Calculated properties

Compound; Space group; Case; Theory; Remark; Result
GeSi2N4; Pm; +1.6% [001] uniaxial strain; GFN1-xTB (tight binding); -; atomic volume 11.9 A^3/atom
BaGe; Cmcm; -; DFT (r2SCAN); -; electronic density of states near the Fermi level (within about 0.2 eV) 0.233 states/eV per atom
AlB2P3; Cmcm; at 1.5 GPa; HSE06@PBE; -; computed bandgap 0.62 eV
Ga2Se2Te; R-3m; -; HSEsol; -; computed bandgap 0.00 eV
Hf2N2S; P6_3/mmc; -1.5% equibiaxial strain in (0001); HSE06@PBE; -; computed bandgap 1.91 eV
ordered MgSe0.75S0.25; Pm-3m; -; LDA (VWN); -; computed bandgap 1.74 eV
ordered CdS0.5Se0.5; P3m1; +1.6% equibiaxial strain in (10-10); DFT (LDA); doubtful: the gap is so narrow that the bands may be inverted; CBM effective mass 0.04 m₀
Sc2PBr; P4/mmm; -; DFT-PBE; -; atomic volume 18.9 A^3/atom
AlIn2P2As; Imm2; same cell size and shape as In2GaP2As; HSE06@PBE; -; computed bandgap 1.96 eV
magnesium aluminum arsenide (Mg10AlAs); Amm2; -1.2% [010] uniaxial strain; MACE-MPA-0 (machine-learned potential); -; "energy difference ΔE with respect to the unstrained lattice 0.290 meV per atom; axial stress under uniaxial loading (tensile positive) -0.387 GPa"
zirconium molybdenum sulfide (ZrMoS4); P2/m; -; rVV10; -; atomic volume 20.4 A^3/atom
strontium copper oxide (SrCu2O3); Cmmm; -; DFT-PBEsol; -; lowest ω_opt(Γ) (< 0 if imaginary) 104.1 cm⁻¹
BaTe3; P-421m; -; DFT-PBE; -; "single-crystal elastic constant C33 33.87 GPa; single-crystal elastic constant C44 17.23 GPa; Poisson's ratio (Hill) 0.237; isotropic aggregate V_P 2.757 km/s; v_t (polycrystal) 1.619 km/s; Debye temperature from elastic constants 160.6 K"
AlGa2As2Sb; Imm2; [100] axis strained by -2.25%, remaining dimensions unchanged; DFT (LDA); -; "energy difference ΔE with respect to the unstrained lattice 5.277 meV per atom; axial stress under uniaxial loading (tensile positive) -3.084 GPa"
ZrHfLaKO6; F-43m; -; DFT-PBEsol; doubtful; harmonic mean of the directional hole effective masses 1.348 m₀
barium tantalum tin oxide (Ba3TaSn2O9); P4/mmm; -; MACE-MPA-0 (machine-learned potential); without LO-TO splitting; highest Γ-point phonon frequency 580 cm⁻¹